Simulation summary

Hf2Ta2Sn [R-3m] by r2SCAN → energy of formation 0.01 eV per atom
cubic Ti7SnH2 [#225] by r2SCAN → energy of formation -0.26 eV per atom
Sr3Fe2O5Cl2 [I4/mmm] by PBE → energy of formation -2.09 eV per atom
tetragonal MnAlGe (manganese aluminum germanide) [#139] by r2SCAN → energy of formation -0.09 eV per atom